Formula	Symmetry	Functional	Volume [Å³/atom]
Fe6AlSi5	Immm	DFT (PBEsol)	10.5
Si₃C	P-6m2	Tersoff (force field)	14.9
Co₃PtCu₃	R3m	MACE-MPA-0 (machine-learned potential)	12.3
Sn₃C₅	P-43m	DFT (r2SCAN)	13.0